We ran the study of adsorption in BEEF-vdW (on RPBE's structures) on the (11-21) surface of LaPtIn in P-62m and found that its spread of the adsorption energy of OOH over BEEF-vdW's ensemble is 0.33 eV. We ran the study of adsorption in BEEF-vdW (on RPBE's structures) on a (100)-oriented MnPdTe4 surface in C2/m and found that its spread of the adsorption energy of OOH over BEEF-vdW's ensemble is 0.53 eV. When a (0001)-oriented 1T-titanium diselenide surface is calculated with the study of adsorption in BEEF-vdW (on RPBE's structures), the spread of the adsorption energy of OOH over BEEF-vdW's ensemble is 0.28 eV.